According to r2SCAN, the Mg_Zn-Al_Ga complex in InGaZnO4 (P2/m, no. 10) (0 charge state, Ga and Zn arranged in ordered rows) has a q_Bader(O) for one atom 3.3 Å from the defect center of -1.43 e, a q_Bader(Ga) for one atom 3.5 Å from the defect center of 1.92 e, a q_Bader(O) for one atom 3.5 Å from the defect center of -1.37 e, a q_Bader(Zn) for one atom 3.6 Å from the defect center of 1.33 e and a mean Bader charge on 2 Zn atoms at 4.3 Å from the defect centre of 1.33 e. According to r2SCAN, Li on Zr's site in monoclinic ZrO2 (P21/c) (charge -3) has a mean Bader charge on 2 O atoms at 2.0 Å from the defect centre of -1.27 e, a q_Bader(O) for one atom 2.1 Å from the defect center of -1.27 e, a q_Bader(O) for one atom 2.4 Å from the defect center of -1.32 e, a mean Bader charge on 2 O atoms at 2.5 Å from the defect centre of -1.33 e, a q_Bader(O) for one atom 2.6 Å from the defect center of -1.33 e and a q_Bader(Zr) for one atom 3.0 Å from the defect center of 2.64 e. At the r2SCAN on r2SCAN+rVV10 geometries level, an O atom (in ClMoO2; bonded to Mo; one of 2 alike) of the adsorbed product of the step Si-H* + MoO2Cl2 → Si-MoO2Cl* + HCl on Si0.5Ge0.5(100)-(2×1), with one H on each dimer atom (coverage 0.82 per nm²) (remark: one random arrangement of the alloy; the product may have lower forms; less sure, as electrons probably drifted into a level that the hole pulls down) shows a final-state Bader charge of O, including the core-hole charge of -0.57 e and a change in adsorbate Bader electron population from the ground state to the core-hole state (overestimates electron transfer) of 0.63. According to r2SCAN, the V_O-V_O complex in α-quartz SiO2 (P3221, no. 154) (q = 0) (remark: the vacancy's electrons may be shared out unevenly) has a q_Bader(O) for one atom 2.8 Å from the defect center of -1.62 e, a q_Bader(Si) for one atom 2.9 Å from the defect center of 2.42 e, a q_Bader(O) for one atom 3.1 Å from the defect center of -1.62 e, a q_Bader(O) for one atom 3.2 Å from the defect center of -1.62 e, a q_Bader(O) for one atom 3.3 Å from the defect center of -1.62 e and a q_Bader(O) for one atom 3.4 Å from the defect center of -1.62 e.